First-principles data

According to r²SCAN+rVV10, a neutral missing Cr atom (V_Cr) in CrSBr in Pmmn, #59 (36-atom cell, chemical potentials of the pure elements) has a defect formation energy of 5.03 eV.

According to PBE+D3(BJ), a neutral missing Ge atom (V_Ge) in GeS2 in I-42d, #122 (Ge-rich case, periodic cell with 24 atoms) has a defect formation energy of 3.04 eV.

At the DFT (PBEsol) level, a neutral missing Ru atom (V_Ru) in ScRuP (scandium ruthenium phosphide) in P-62m, #189 (27-atom cell, chemical potentials of the pure elements) (remark: doubtful: it includes the strain energy of another functional's geometry) shows a defect formation energy of 1.48 eV.

At the revPBE level, a neutral missing Ga atom (V_Ga) in Ti2GaAs3 (titanium gallium arsenide) in P-6m2, #187 (24-atom cell, chemical potentials of the pure elements) (remark: doubtful: it includes the strain energy of another functional's geometry) shows a defect formation energy of 0.15 eV.

At the DFT (PBEsol) level, neutral antisite Se on the Mg sublattice (Se_Mg) in MgZn2S2Se in P3m1, #156 (biaxial ε_∥ = +1.5%, (0001) plane in the ordered lattice's basis, cell size 24 atoms, μ_i at pure-element values) (remark: doubtful: it includes the strain energy of another functional's geometry) shows a defect formation energy of 4.34 eV.

According to DFT (PBEsol), a neutral missing Ge atom (V_Ge) (site 3 of 3) in Ge3Si3N8 in Pm, #6 (28-atom cell, chemical potentials of the pure elements) has a defect formation energy of 9.47 eV.

According to DFT (PBEsol), a neutral missing Cr atom (V_Cr) in MnCr2O4 (manganese chromium oxide) in I41md, #109 (28-atom cell, chemical potentials of the pure elements) has a defect formation energy of 3.15 eV.

According to DFT (PBEsol), neutral O in an interstitial position (O_i) in ScAlN2 (scandium aluminum nitride) in P3m1, #156 (36-atom cell, chemical potentials of the pure elements) has a defect formation energy of -0.65 eV.

At the DFT-LDA level, neutral H in an interstitial position (H_i) in Si4CGe3 in Amm2, #38 (32-atom cell, chemical potentials of the pure elements) (remark: doubtful: it includes the strain energy of another functional's geometry) shows a defect formation energy of -1.50 eV.

According to DFT (PBEsol), a neutral Ge vacancy in GeSi2 in C2/m (36-atom cell, Si-rich) (remark: doubtful) has a defect formation energy of 3.33 eV.

At the DFT (PBEsol) level, a neutral missing Ti atom (V_Ti) in beta-Ti3Au (Ti-rich case, periodic cell with 32 atoms) shows a defect formation energy of 2.68 eV.

According to MACE-MPA-0 (machine-learned potential), neutral antisite Ta on the Nb sublattice (Ta_Nb) in Y2TaNbO8 (yttrium tantalum niobium oxide) in C2, #5 (48-atom cell, chemical potentials of the pure elements) has a defect formation energy of -0.95 eV.

According to PW91, a neutral missing Sn atom (V_Sn) in Mg2SnGeO6 in R3, #146 (40-atom cell, chemical potentials of the pure elements) (remark: doubtful: it includes the strain energy of another functional's geometry) has a defect formation energy of 9.59 eV.

At the MACE-MPA-0+D3(BJ) (machine-learned potential) level, a neutral O self-interstitial (O_i) in Hf3ZrO8 (hafnium zirconium oxide) in I-42m, #121 (24-atom cell, chemical potentials of the pure elements) shows a defect formation energy of 2.20 eV.

At the DFT (PBE) level, neutral antisite Zn on the Te sublattice (Zn_Te) in Zn2STe in R3m, #160 (28-atom cell, chemical potentials of the pure elements) shows a defect formation energy of 2.60 eV.

At the LAK level, a neutral Zn interstitial in Zn4GeSiO8 in I-4 (28-atom cell, from the pure elements) (remark: doubtful: it includes the strain energy of another functional's geometry) shows a defect formation energy of 4.11 eV.